ωB97M-V//ωB97X-D3(BJ) gives gaseous Mg(OSiMe3) (name: (trimethylsiloxo)magnesium) (remark: not checked against measurements) an EA (adiabatic) of 1.47 eV.
ωB97M-V//ωB97X-D3(BJ) gives gaseous SnCl2(NiPr2) (name: dichloro(diisopropylamido)tin) (remark: not checked against measurements) an EA (adiabatic) of 3.11 eV.
B2GP-PLYP-D3(BJ)//ωB97X-D3(BJ) predicts that gaseous ZnH(vinyl) (name: hydrido(vinyl)zinc) (remark: not checked against measurements; more diffuse functions might bind the anion more; the ion is at best metastable) has an EA (adiabatic) of -0.41 eV and an anion vertical electron detachment energy (VEDE) of 0.16 eV.
ωB97M-V//ωB97X-D3(BJ) predicts that gaseous BMe(OSiH3) (name: methyl(siloxo)boron) (remark: not checked against measurements) has an AEA (anion rearranges) of 1.84 eV.
PBE0-D3(BJ)//ωB97X-D3(BJ) predicts that gaseous SiHFClI (name: chlorofluoroiodosilane) (remark: not checked against measurements) has an EA (adiabatic) of 0.89 eV and an anion vertical electron detachment energy (VEDE) of 2.64 eV.
B2GP-PLYP-D3(BJ)//ωB97X-D3(BJ) predicts that gaseous CH2FCH=CH2 (name: 3-fluoropropene) (remark: not checked against measurements; the ion is at best metastable) has an adiabatic electron affinity for forming the anion as weakly bound fragments of -0.18 eV and a VDE (anion optimizes to a loose complex of fragments) of 3.27 eV.
PBE0-D3(BJ)//ωB97X-D3(BJ) gives gaseous TiO(OH) (name: hydroxooxotitanium) (remark: not checked against measurements; a ground state's spin is unsure) an EA (adiabatic) of 1.17 eV.
ωB97M-V//ωB97X-D3(BJ) gives gaseous SiH2Si (remark: not checked against measurements) an EA (adiabatic) of 1.66 eV.
PBE0-D3(BJ)//ωB97X-D3(BJ) predicts that gaseous AlH(NMe2)2 (name: bis(dimethylamido)hydridoaluminium) (remark: not checked against measurements; the ion is at best metastable) has an EA (adiabatic) of -0.06 eV and an anion vertical electron detachment energy (VEDE) of 0.85 eV.
ωB97M-V//ωB97X-D3(BJ) gives gaseous CH3C(CH2)C(CH)CH3 (remark: not checked against measurements) an EA (adiabatic) of 1.10 eV.
B2GP-PLYP-D3(BJ)//ωB97X-D3(BJ) gives gaseous Ta(NtBu)(OH)3 (name: (tert-butylimido)trihydroxotantalum) (remark: not checked against measurements; the ion is at best metastable) an EA (adiabatic) of -0.44 eV and an anion vertical electron detachment energy (VEDE) of 0.88 eV.
PBE0-D3(BJ)//ωB97X-D3(BJ) predicts that gaseous Si(iPr)F3 (name: trifluoro(isopropyl)silane) (remark: this method's mean absolute error is over its lab check's limit; the ion is at best metastable; a dipole-bound anion wouldn't show in this basis) has an EA (adiabatic) of -0.77 eV.
B2GP-PLYP-D3(BJ)//ωB97X-D3(BJ) predicts that gaseous SiH3(OAc) (name: (acetato)silane) (remark: not checked against measurements; the ion is at best metastable) has an EA (adiabatic) of -0.65 eV and an anion vertical electron detachment energy (VEDE) of 1.35 eV.
CCSD(T)//ωB97X-D3(BJ) gives gaseous MoCl(NH2) (name: amidochloromolybdenum) (remark: not checked against measurements; a ground state's spin is unsure) an EA (adiabatic) of 1.20 eV and an anion vertical electron detachment energy (VEDE) of 1.63 eV.
B2GP-PLYP-D3(BJ)//ωB97X-D3(BJ) predicts that gaseous Si(SiMe3)F3 (name: trifluoro(trimethylsilyl)silane) (remark: not checked against measurements; the ion is at best metastable; a dipole-bound anion wouldn't show in this basis) has an EA (adiabatic) of -0.55 eV.
PBE0-D3(BJ)//ωB97X-D3(BJ) gives gaseous Hacnac (name: 4-methylamino-3-penten-2-one) (remark: this method's mean absolute error is over its lab check's limit; more diffuse functions might bind the anion more; the ion is at best metastable; a dipole-bound anion wouldn't show in this basis) an EA (adiabatic) of -0.34 eV.
ωB97M-V//ωB97X-D3(BJ) predicts that gaseous Ti(SiCl3)Cl2 (name: dichloro(trichlorosilyl)titanium) (remark: not checked against measurements) has an EA (adiabatic) of 2.49 eV.
B2GP-PLYP-D3(BJ)//ωB97X-D3(BJ) predicts that gaseous Ru(CO)4(PMe3) (name: tetracarbonyl(trimethylphosphine)ruthenium) (remark: not checked against measurements; the ion is at best metastable; a dipole-bound anion wouldn't show in this basis) has an EA (adiabatic) of -0.04 eV.
ωB97M-V//ωB97X-D3(BJ) predicts that gaseous S(NMe2) (name: (dimethylamido)sulfur) (remark: not checked against measurements) has an EA (adiabatic) of 1.16 eV.
PBE0-D3(BJ)//ωB97X-D3(BJ) predicts that gaseous Si(NMe2) (name: (dimethylamido)silicon) (remark: not checked against measurements; a ground state's spin is unsure) has an EA (adiabatic) of 0.23 eV and an anion vertical electron detachment energy (VEDE) of 0.41 eV.
CCSD(T)//ωB97X-D3(BJ) predicts that gaseous SO(OH)2 (name: sulfurous acid) (remark: not checked against measurements) has an adiabatic electron affinity for forming the anion as weakly bound fragments of 1.97 eV and a VDE (anion optimizes to a loose complex of fragments) of 2.05 eV.
r²SCAN-D4//ωB97X-D3(BJ) gives gaseous AlMe3(OH2) (name: aquatrimethylaluminium) (remark: not checked against measurements; more diffuse functions might bind the anion more) an EA (adiabatic) of 0.30 eV and an anion vertical electron detachment energy (VEDE) of 0.37 eV.
ωB97M-V//ωB97X-D3(BJ) gives gaseous SnMe3(SMe) (name: (methanethiolato)trimethyltin) (remark: not checked against measurements; the ion is at best metastable) an EA (adiabatic) of -0.13 eV and an anion vertical electron detachment energy (VEDE) of 1.34 eV.
B2GP-PLYP-D3(BJ)//ωB97X-D3(BJ) predicts that gaseous Rh(Me-amd)(cod) (name: (1,5-cyclooctadiene)(N,N'-dimethylacetamidinato)rhodium) (remark: not checked against measurements; the ion is at best metastable) has an EA (adiabatic) of -0.33 eV and an anion vertical electron detachment energy (VEDE) of 0.57 eV.
ωB97M-V//ωB97X-D3(BJ) predicts that gaseous TiCl4(SMe2) (name: tetrachloro(dimethyl sulfide)titanium) (remark: not checked against measurements; far from the other functionals) has an EA (adiabatic) of 2.96 eV and an anion vertical electron detachment energy (VEDE) of 3.33 eV.
PBE0-D3(BJ)//ωB97X-D3(BJ) gives gaseous MnS (name: manganese monosulfide) (remark: not checked against measurements; a ground state's spin is unsure) an EA (adiabatic) of 1.77 eV and an anion vertical electron detachment energy (VEDE) of 1.85 eV.
ωB97M-V//ωB97X-D3(BJ) gives gaseous Hf(NHMe)3 (name: tris(methylamido)hafnium) (remark: not checked against measurements) an EA (adiabatic) of 0.19 eV.
r²SCAN-D4//ωB97X-D3(BJ) predicts that gaseous NsBu2 (name: di-sec-butylaminyl radical) (remark: this method's mean absolute error is over its lab check's limit) has an EA (adiabatic) of 0.74 eV.
r²SCAN-D4//ωB97X-D3(BJ) gives gaseous GaMe2(OH) (name: hydroxodimethylgallium) (remark: not checked against measurements; the ion is at best metastable) an EA (adiabatic) of 0.03 eV and an anion vertical electron detachment energy (VEDE) of 0.85 eV.
ωB97M-V//ωB97X-D3(BJ) predicts that gaseous RhCp(thf) (name: (cyclopentadienyl)(tetrahydrofuran)rhodium) (remark: not checked against measurements; a ground state's spin is unsure) has an adiabatic electron affinity for forming the anion as weakly bound fragments of 0.01 eV and a VDE (anion optimizes to a loose complex of fragments) of 0.73 eV.
r²SCAN-D4//ωB97X-D3(BJ) gives gaseous Si(tBu)Cl2 (name: (tert-butyl)dichlorosilicon) (remark: this method's mean absolute error is over its lab check's limit) an EA (adiabatic) of 2.04 eV.
CCSD(T)//ωB97X-D3(BJ) gives gaseous Ni(CNMe) (name: (methyl isocyanide)nickel) (remark: not checked against measurements) an EA (adiabatic) of -0.07 eV and an anion vertical electron detachment energy (VEDE) of 0.18 eV.